Compound; Symmetry; Theory; Shear modulus (VRH average) [GPa]; E_Hill [GPa]; max. Γ phonon freq. (computed cell) [cm⁻¹]; E_mix (ref. Ag7Sn3 and Ag7In3, both C2/m) [meV per atom]; ν_VRH; Polycrystalline longitudinal sound velocity [km/s]
Ag7InSn2; C2/m; PET-OMat-S (machine-learned potential); 15.05; 42.11; 129.3; 0.537; 0.399; 3.106